First-principles data

According to harmonic transition-state theory on RPBE//rev-vdW-DF2, SiH2Cl2* → SiHCl2* + H* on Br-precovered, Si-terminated tetragonal WSi2(112) (6.4 Br/nm²) (supercell area of 1.24 nm²) (remark: the surface itself rearranges; an adsorbed state may be short-lived; the layer has a lower arrangement that the search missed; the barrier may be too high, as the path starts above the reactants' lowest state; the layer rearranges into a higher form than its reference, and a lower one may exist; the reactant is unbound in this method, so this means little) has a lg(k_fwd/s⁻¹) at 200 °C of -12.5, a lg(k_fwd/s⁻¹) at 300 °C of -8.2 and a lg(k_fwd/s⁻¹) at 400 °C of -5.2. At the PBEsol level, the band of the symmetric Rh-Al stretch of Al bonded to two C and three Rh (mixed with the motion of the slab's own bonds; one mode per cell) at the reacting site after the step AlMe3 → AlMe2* + Me* on pristine Rh(111) slab (1.0 nm² surface cell) (remark: not checked against measurements; the product may have lower forms) shows a per-cell infrared absorption intensity for light polarized normal to the surface of 3.3 km/mol. At the harmonic transition-state theory on r²SCAN+rVV10//rev-vdW-DF2 level, the elementary step SiI2CH3* → SiICH3* + I* on the Si-terminated ZrSi2(021) surface, axes c < a < b (remark: the same calculation in rev-vdW-DF2 missed its lab check on barriers) shows a lg(k_fwd/s⁻¹) at 200 °C of 9.0, a lg(k_fwd/s⁻¹) at 300 °C of 9.7, a lg(k_fwd/s⁻¹) at 400 °C of 10.2 and a log10 of the reverse reaction rate per site in s⁻¹ at unit coverages and 300 °C of 1.6. According to r²SCAN-D4//ωB97X-D3(BJ), the gas-phase protolysis MoOCl4 + HBr → MoOBrCl3 + HCl (remark: the same calculation in ωB97M-V missed its lab check on transition metals' reaction enthalpies) has a ΔH of reaction at 298 K of -2.4 kJ/mol. According to RPBE, B at the Σ7 (111) twist grain boundary in fcc Cu (one solute atom per 1.16 nm²) (remark: the same calculation in r2SCAN missed its lab check) has an E_seg at the most stable segregation site, relative to an interstitial site in bulk Cu (negative if bound) of -0.48 eV. At the r²SCAN molecular dynamics level, the recoil ejection of Ga from the surface of clean In0.5Ga0.5As(110) surface (1.46 nm² slab at 0 K, Ga launched along the outward normal from 0.84 Å below the top atom, 3 bonds to substrate As) (remark: not checked against measurements; from the kinematics of one elastic head-on hit from behind, so not a sputtering threshold) shows a lowest helium ion kinetic energy that can impart the threshold recoil of 31.0 eV, a lowest neon ion kinetic energy that can impart the threshold recoil of 9.15 eV, a lowest argon ion kinetic energy that can impart the threshold recoil of 6.88 eV, a lowest krypton ion kinetic energy that can impart the threshold recoil of 6.42 eV, a lowest xenon ion kinetic energy that can impart the threshold recoil of 7.03 eV and a threshold electron energy for knock-on ejection of 173 keV. According to HSE06 ΔSCF on r²SCAN+rVV10 geometries, a surface O atom (bonded to Si, and to W of the adsorbate; 0.1 Å above the adsorbate-free surface's top heavy atom) beside the adsorbed product of the step O-WF5* + AlMe3 → O-WMeF4* + AlMe2F (earlier: WF6 binds at O-H and loses F as HF) on silanol-terminated SiO2 (α-cristobalite, (101) face) with 4.9 single ≡Si–OH sites per nm² (adsorbate coverage of 0.61 per nm²) (remark: its lab check passed, but had no case like this; the product may have lower forms) has an O 1s core ionization energy (relative to the vacuum level of the surface with no adsorbate, calibrated using one experimental peak) of 538.50 eV and an O 1s chemical shift referenced to the substrate's own O 1s line of 0.55 eV. At the PBEsol on r²SCAN geometries level, tungsten interstitial in amorphous GeSe (q = +2, EF = Eg/2 above the VBM, average of the lowest-energy sites of all cells) (remark: not checked against measurements; a learned potential made the glass; charge or spin leaves the guest in some cells; an electronic state is unsure) shows a heat of solution relative to bulk W of 1.31 eV and an insertion energy relative to an isolated W atom of -7.84 eV. According to scalar-relativistic CCSD(T), the Re–Tl pair (neutral atoms, isolated) (lowest potential curve found, separated-atom asymptote set to zero) (remark: not checked against measurements; lacks spin-orbit coupling, which matters here) has a pair interaction energy at an interatomic distance of 1.2 Å of 145.8 eV, a pair interaction energy at an interatomic distance of 1.3 Å of 96.91 eV, a pair interaction energy at an interatomic distance of 1.4 Å of 65.20 eV, a pair interaction energy at an interatomic distance of 1.5 Å of 43.85 eV, a pair interaction energy at an interatomic distance of 1.6 Å of 29.29 eV and a pair interaction energy at an interatomic distance of 1.8 Å of 12.63 eV. At the rev-vdW-DF2 level, surface-bound CH3Br on (210)-oriented HfSi (silicon termination, axial lengths b < c < a) (remark: this method missed its lab check) shows an adsorption energy, with more negative values meaning stronger binding of -0.87 eV and an E_f [CH4(g)/HBr(g)/H2(g) reference] of -0.11 eV. According to transition-state theory on r²SCAN+rVV10, the reaction Ge-H* + ZnEt2 → Ge-Et* + ZnHEt (ligand's swap with surface hydrogen) on Ge(100) (2×1) surface with two H per dimer, one on each dimer atom (1.28 nm² supercell) (remark: not checked against measurements) has a log10(k/s⁻¹) from the adsorbed state at 100 °C of -5.7, a log10(k/s⁻¹) from the adsorbed state at 200 °C of -2.0, a log10(k/s⁻¹) from the adsorbed state at 300 °C of 0.5 and a log10(k/s⁻¹) from the adsorbed state at 400 °C of 2.2. According to r²SCAN molecular dynamics, the recoil ejection of Hf from the surface of hydroxylated m-HfO2 (-111) with 2.3/nm² terminal OH and 2.3/nm² bridging OH, subsequently modified by replacing OH with F (4.6/nm²) (kick along the outward normal to the Hf atom, which has 5 Hf-O and 2 Hf-F bonds to the surface and lies 1.19 Å below the highest atom, 1.31 nm² cell at 0 K, one trajectory after a recoil of 22.85 eV, the departing fragment being the kicked atoms with any ligands that hung on them, less any that have broken away) has a sum of the atomic-sphere magnetic moments of the departing fragment at 10.35 fs of 0.00 μB, a sum of the atomic-sphere magnetic moments of the departing fragment at 22.14 fs of 0.00 μB, a sum of the atomic-sphere magnetic moments of the departing fragment at 35.44 fs of 0.00 μB, a sum of the atomic-sphere magnetic moments of the departing fragment at 48.32 fs of 0.00 μB, a sum of the atomic-sphere magnetic moments of the departing fragment at 67.9 fs of 0.00 μB and a sum of the atomic-sphere magnetic moments of the departing fragment at 95.57 fs of 0.00 μB. At the harmonic transition-state theory on rev-vdW-DF2 level, the reaction Ni(CH2CHCH2)(Cp)* + O* → Ni(Cp)* + CH2CHCH2O* on Ni(111) (remark: this method missed its lab check on barriers; the path may rise further; only an estimate, as no saddle converged) shows a log10 of the forward reaction rate per site in s⁻¹ at unit coverages and 200 °C of 7.6, a log10 of the forward reaction rate per site in s⁻¹ at unit coverages and 300 °C of 8.3, a log10 of the forward reaction rate per site in s⁻¹ at unit coverages and 400 °C of 8.8 and a log10 of the reverse reaction rate per site in s⁻¹ at unit coverages and 300 °C of 2.1. At the LDA level, wurtzite AlN alloyed with Mg and Ge at 25% and 25% of the cation sites, respectively (zero stress, one Al24Mg12Ge12N48 SQS supercell, coherent switching path through the planar layered-hexagonal structure) (remark: not checked against measurements) shows a switching barrier Eb of 230.9 meV per formula unit, a relative energy of the reversed state (initial state = 0, dopants not redistributed) of 12.1 meV per formula unit and a c-axis spontaneous polarization, half the polarization change on switching of 131.9 μC/cm2. At the HSE06 ΔSCF on r²SCAN geometries level, an O atom (neighbours Ga at 2.00 Å (which has 5 O), Zn at 2.01 Å (4 O), In at 2.06 Å (4 O), Zn at 2.06 Å (4 O); 1.72 Å from the defect) at an O vacancy (charge +2; the missing O was bonded to 2 In and 2 Zn; nearest metals Zn at 2.2 Å, In at 2.2 Å, Zn at 2.6 Å, In at 2.6 Å and Ga at 3.3 Å) in amorphous 5:1:6 indium-gallium-zinc oxide (remark: not checked against measurements; a learned potential made the glass; without the cell's charged background, about 0.2 eV higher per unit of positive charge) shows an oxygen 1s core-level binding energy minus its mean value in the film without defects of 1.28 eV. At the r²SCAN level, the C–H complex (C(i)–H(i)) in cubic C (Fd-3m) (charge 0, Cs symmetry, local vibrational mode: the 4th highest of 7, a bend or wag of H across its bond to C) shows a harmonic frequency of 1749 cm^-1.